{"compound": "tetragonal (P42/nmc) Hf0.5Zr0.5O2 with Sc on 6.25% of the cation sites and compensating vacancies on 1.56% of the O sites", "system": "clamped to the polar phase's (001) plane at -2% biaxial strain, in its own lowest orientation, one quasi-random Hf15Zr15Sc2O63 cell", "method": "r2SCAN+rVV10", "average effective coordination number of Sc": 6.7, "mean Sc bond length [angstrom]": 2.149, "average effective coordination number of Hf": 6.8, "mean Hf bond length [angstrom]": 2.129, "average effective coordination number of Zr": 7.0, "mean Zr bond length [angstrom]": 2.154}
{"compound": "gaseous HfCl3(NHMe)", "system": "name: trichloro(methylamido)hafnium", "method": "ωB97M-V//ωB97X-D3(BJ)", "contribution of nitrogen 2p atomic orbitals to the molecular orbital that loses an electron on vertical ionization [%]": 70, "contribution of hydrogen 1s atomic orbitals to the molecular orbital that loses an electron on vertical ionization [%]": 9, "contribution of chlorine 3p atomic orbitals to the molecular orbital that loses an electron on vertical ionization [%]": 8, "contribution of hafnium 5d atomic orbitals to the molecular orbital that loses an electron on vertical ionization [%]": 8, "r.m.s. radius of the orbital that loses an electron on vertical ionisation [angstrom]": 1.6}
{"compound": "amorphous Ga-Zn oxide (Ga:Zn = 2:1)", "system": "Ga atom (neighbours O at 1.80, 1.81, 1.87 and 1.95 Å; nearest metal Ga at 3.10 Å; 3.39 Å from the defect) at interstitial H (charge 0; as H on metal; nearest metals Zn at 1.7 Å, Zn at 2.8 Å, Ga at 3.2 Å, Ga at 3.3 Å and Ga at 3.4 Å)", "method": "r2SCAN meta-GGA", "remark": "a learned potential made the glass; this method's Ga and In couplings were 30 to 70% too small in two measured radicals; the isotropic part lacks core polarization; this form is never the stable one in HSE06", "A_iso(⁶⁹Ga) [MHz]": -9.8, "principal ⁶⁹Ga hyperfine coupling constant of smallest magnitude [MHz]": -8.9, "intermediate-magnitude principal value of the ⁶⁹Ga hyperfine tensor [MHz]": -10.2, "⁶⁹Ga hyperfine tensor eigenvalue of greatest magnitude [MHz]": -10.3}
{"compound": "one V adatom on free-standing monolayer 1H-MoS2 with a 21.8° pentagon-heptagon tilt boundary containing S-S bonds", "method": "rev-vdW-DF2 on r2SCAN+rVV10 geometries", "remark": "the same calculation in r2SCAN+rVV10 missed its lab check", "Eb at the lowest-energy site, relative to the free atom (positive = bound) [eV]": 7.31, "energy at the top of the pass-through barrier, relative to the atom far from the sheet [eV]": -5.05, "energy change from an adatom on the pristine sheet to the most stable site [eV]": -4.66, "transition-state energy of through-layer migration, adatom on the pristine layer as reference [eV]": -2.40}
{"compound": "bixbyite In2O3", "system": "Al interstitial, charge state +3, free-carrier scattering neglected", "method": "PBEsol (partly with r2SCAN force constants) + T-matrix and Boltzmann transport", "remark": "the same calculation in r2SCAN missed its lab check on dopants that give free carriers; the defect's scattering is probably a little low", "κL at 300 K with 1 × 10¹⁷ defects/cm³ [W/mK]": 12.8, "lattice thermal conductivity at 300 K for a defect concentration of 1 × 10¹⁸ cm⁻³ [W/mK]": 12.7, "lattice heat conductivity for 1 × 10¹⁹ defects per cubic centimeter at 300 K [W/mK]": 11.8, "lattice thermal conductivity κL (300 K, 1e20 defects/cm³) [W/mK]": 8.25}
{"compound": "nitrogen substituting for oxygen in amorphous gallium zinc oxide with Ga:Zn = 1:5", "system": "O site, d(O–Zn) = 1.82, 2.05, 2.12, 2.18 Å in the pristine structure", "method": "HSE06 (relaxed in HSE06)", "remark": "a learned potential made the glass; not checked against measurements, and a related check on crystals missed; one site in one model", "transition level ε(+/0) measured down from the CBM [eV]": 1.58, "transition level ε(0/−) measured down from the CBM [eV]": 1.01, "transition level ε(+/−) measured from the VBM [eV]": 1.22, "transition level ε(+/0) measured from the VBM [eV]": 0.94, "transition level ε(0/−) measured from the VBM [eV]": 1.51}
{"compound": "the reaction TaCl5* + AlCl2* → TaCl4* + AlCl3* on Al-terminated Al3Ta(110)", "method": "RPBE//rev-vdW-DF2", "activation barrier with respect to the separately adsorbed reactants [eV]": 0.20}
{"compound": "bare α-Al2O3 (0001) substrate", "system": "C atom (bonded to H, 2 C and Pt, and to Al of the surface) of intact adsorbed Pt(MeCp)Me3, adsorbed at a surface density of 0.73 × 10¹⁴ per cm²", "method": "PBEsol ΔSCF on r2SCAN+rVV10 geometries", "remark": "not checked against measurements", "core-level C 1s binding-energy shift (relative to C bonded to H, 2 C and Pt in gaseous Pt(MeCp)Me3, 1.43, 1.43 and 2.33 Å from its heavy neighbours) [eV]": 0.11}
{"compound": "a single Mo adatom on Ru(0001) with Pd in a quarter of its top layer", "method": "transition-state theory on RPBE with r2SCAN+rVV10's prefactor", "remark": "not checked against measurements; the added element's arrangement is assumed", "k_hop per path along the easiest direction (T = 25 °C) [s⁻¹]": 2.6e-13, "k_hop per path along the easiest direction (T = 100 °C) [s⁻¹]": 3e-08, "k_hop per path along the easiest direction (T = 250 °C) [s⁻¹]": 0.017, "k_hop per path along the easiest direction (T = 400 °C) [s⁻¹]": 27}
{"compound": "diamond-cubic Ge", "space_group": "Fd-3m", "system": "C–H defect pair (C_Ge–H_i), lowest-energy configuration for each charge state", "method": "DD-r2SCAN", "lowest diagonal component of the elastic dipole tensor in its principal axes, for charge state -1 and a Fermi level at the valence band edge (positive if it swells the crystal) [eV]": -11.9, "middle principal elastic dipole moment at charge -1, Fermi level at VBM (sign convention: positive expands the crystal) [eV]": -11.9, "largest principal value of the elastic dipole tensor in charge state -1 with the Fermi level at the VBM (positive for lattice expansion) [eV]": 3.4}
{"compound": "wurtzite Al0.75Sc0.25N with Mg on 8.33% of the cation sites and Ti on 8.33% of the cation sites", "system": "stress-free, one quasi-random Al28Sc12Ti4Mg4N48 cell, single domain", "method": "r2SCAN meta-GGA", "remark": "not checked against measurements", "piezoelectric coefficient e33 [C m⁻²]": 2.46, "piezoelectric coefficient e31 [C m⁻²]": -0.66, "piezoelectric coefficient e15 [C m⁻²]": -0.21, "substrate-clamped piezoelectric coefficient (e31,f) [C m⁻²]": -2.22}
{"compound": "Si-I", "system": "Au–O defect pair (Au_Si–O_i), charge 0, spin 1/2, about Cs symmetry, nucleus: O with 2 Si at 1.62 to 1.63 Å, part of the defect, 3.79 Å from the atom with the most spin", "method": "HSE06 hybrid DFT", "¹⁷O principal hyperfine coupling constant (smallest in magnitude) [MHz]": 0.99, "¹⁷O A-tensor eigenvalue of intermediate magnitude [MHz]": 1.02, "¹⁷O HFC principal value Aii (greatest in magnitude) [MHz]": 1.25, "A_iso^core(¹⁷O) [MHz]": 0.02}
{"compound": "gas-phase dissociative ionization e⁻ + Si(iPr)F2 → SiF2⁺ + iPr + 2 e⁻", "method": "B2GP-PLYP-D3(BJ)//ωB97X-D3(BJ)", "remark": "not checked against measurements", "0 K thermochemical limit for the reaction [eV]": 12.13}
{"compound": "θ-TaN", "system": "Sn dopant on a Ta site", "method": "r2SCAN meta-GGA", "remark": "not checked against measurements", "minimum principal component of the elastic dipole tensor (positive = expansive) [eV]": 7.0, "P2, elastic dipole tensor eigenvalue with P1 ≤ P2 ≤ P3 (positive for expansion) [eV]": 7.0, "maximum eigenvalue of the elastic dipole tensor Pij (positive = expansive) [eV]": 16.9}
{"compound": "interstitial C at the Al3Sc(111)/Ti-terminated TiN(111) coincidence interface", "system": "0.87 nm² of interface per solute atom, surface cell ratio 1:4, relative rotation 0°, residual TiN strain -3.4% / -3.4%", "method": "r2SCAN meta-GGA", "remark": "this method missed its lab check; an idealized interface, with no sites tried inside the TiN; the conductor would break within itself first", "effect of solute on work of separation, per solute atom, Rice-Wang (positive = cohesion-enhancing, negative = embrittling), Al3Sc-side fracture surface carrying the solute [eV]": 0.02, "change in ideal work of separation per unit area on solute segregation, solute remaining on the Al3Sc surface [J/m^2]": 0.00}
{"compound": "NiCuSb2", "space_group": "P-3m1", "system": "(0001) top surface, current in that plane and perpendicular to [11-20], single crystal with fully diffuse surfaces", "method": "r2SCAN + a Boltzmann size-effect model", "remark": "not checked against measurements; its bulk resistivity comes from a calculation that missed its lab check", "resistivity at 295 K for a film thickness of 5 nm [μΩ·cm]": 18.3, "resistivity at 295 K for a film thickness of 10 nm [μΩ·cm]": 13.2, "resistivity at 295 K for a film thickness of 20 nm [μΩ·cm]": 10.5}